Calculated properties

Q: What does DD-RSH-CAM give for Ti at an interstitial site (Ti_i) in Al7BN8 (space group Cm) (an ordered alloy) (remark: the guest may have taken a host atom's site)?
A: The distance from the Ti atom to its nearest neighbour, N (charge +2) is 1.94 Å and the distance from the Ti atom to its nearest neighbour, N (charge +1) is 2.06 Å.

Q: What does HSE06 give for substitutional Ti on the Si site (TiSi) in alpha-trisilicon tetranitride (on the 6c site with 4 N neighbours at a mean 1.74 Å) (remark: this charge state isn't settled)?
A: The distance from the Ti atom to its nearest neighbour, N (charge -3) is 1.97 Å and the displacement of the Ti atom from the lattice site (charge -3) is 0.34 Å.